Al2RaSb2O7 (R32) was studied in r2SCAN shifted to the HSE06 gap, where its long-wavelength index of refraction equals 1.81, its ε_inf equals 3.27, its n at 589 nm equals 1.85, its birefringence in the long-wavelength limit equals 0.077, its birefringence at 589 nm equals 0.092 and its reciprocal dispersive power equals 27.
Within r²SCAN, Gd2MnN3 (Immm) is found to have a nearest-neighbour Mn–N distance of 1.89 Å and a nearest-neighbour Gd–N distance of 2.35 Å.
Rb2ScPu3O12 (rubidium scandium plutonium oxide) (C2/m) was studied in r2SCAN+U, where its average Bader charge of Rb equals 0.93 e, its average Bader charge of Sc equals 2.15 e, its average Bader charge of Pu equals 2.74 e and its average Bader charge of O equals -1.02 e.
Within r²SCAN, Ti4Co4Ge7 (I4/mmm) is found to have a volume per atom of 13.7 Å3/atom.